At the PBE0-D3(BJ)//ωB97X-D3(BJ) level, the gas-phase dissociative ionization e⁻ + VEt3(OH) → VEt2(OH)⁺ (rearranged) + C2H5 + 2 e⁻ (remark: not checked against measurements) shows a thermodynamic threshold energy at 0 K of 8.39 eV.

At the B2GP-PLYP-D3(BJ)//ωB97X-D3(BJ) level, the gas-phase ion-pair formation e⁻ + GeCl(NMe2) → GeCl⁻ + NMe2⁺ (rearranged) + e⁻ (remark: not checked against measurements) shows a thermodynamic threshold energy at 0 K of 7.90 eV.

According to PBE0-D3(BJ)//ωB97X-D3(BJ), the Co(CO)4⁻ + CF3 channel of dissociative attachment to Co(CF3)(CO)4 in the gas phase (remark: not checked against measurements; the double hybrid and the other functionals disagree) has a thermodynamic threshold energy at 0 K of -0.64 eV.

According to CCSD(T)//ωB97X-D3(BJ), the gas-phase dissociative electron attachment e⁻ + SiPhF3 → SiPhF2 + F⁻ (remark: not checked against measurements) has a thermodynamic threshold energy at 0 K of 3.72 eV.

According to PBE0-D3(BJ)//ωB97X-D3(BJ), the gas-phase dissociative ionization e⁻ + Se(NHMe)(NEtMe) → Se(NHMe)⁺ + NEtMe + 2 e⁻ (remark: not checked against measurements) has a thermodynamic threshold energy at 0 K of 9.91 eV.

According to CCSD(T)//ωB97X-D3(BJ), the gas-phase dissociative ionization e⁻ + SiCl3(NHtBu) → SiCl3 + NHtBu⁺ (rearranged) + 2 e⁻ (remark: not checked against measurements) has a thermodynamic threshold energy at 0 K of 9.59 eV.

According to PBE0-D3(BJ)//ωB97X-D3(BJ), the gas-phase dissociative ionization e⁻ + W(NtBu)2(NMe2)2 → W(NtBu)2(NMe2) + NMe2⁺ (rearranged) + 2 e⁻ (remark: not checked against measurements) has a thermodynamic threshold energy at 0 K of 9.51 eV.

At the PBE0-D3(BJ)//ωB97X-D3(BJ) level, the gas-phase dissociative ionization e⁻ + AsH2(NiPr2) → AsH(NiPr2) + H⁺ + 2 e⁻ (remark: not checked against measurements) shows a thermodynamic threshold energy at 0 K of 16.28 eV.